Simulation summary

triclinic Pd₂HgRbF₈ (P1̄, triclinic) by r2SCAN shifted to the HSE06 gap -> calculated onset above band gap 0.07 eV, onset of direct absorption at 10 per μm 0.68 eV, direct absorption at 589 nm 0.00 per μm, efficiency of an ideal solar cell 0.5 μm thick by direct absorption 11.0 %
orthorhombic EuLiSb (Pnma, orthorhombic) by r2SCAN+U -> mean spins with what they induce (Eu) 6.98 μB